DFT results

Compound & Case & Functional & Remark & log10 of the forward rate constant (s⁻¹) from the ZPE-corrected barrier at 125 °C & log10 of the forward rate constant (s⁻¹) from the ZPE-corrected barrier at 400 °C & log10(k$_{reverse}$ [s⁻¹]) at 125 °C, incl. ZPE & log10(k$_{reverse}$ [s⁻¹]) at 400 °C, incl. ZPE \\
\hline
regular O atom near the interface of SiO2 on the polar faces of 4H-SiC & 0.9 Å into the amorphous SiO2 from interface 1, the Si face, (0001), of 4H-SiC against SiO2, total charge +1, reaction: H in a bond of the channel → H on the interface's O & r²SCAN + transition-state theory with a kT/h prefactor & one path at one site in one model; not checked against measurements & 6.3 & 9.2 & -4.9 & 2.6 \\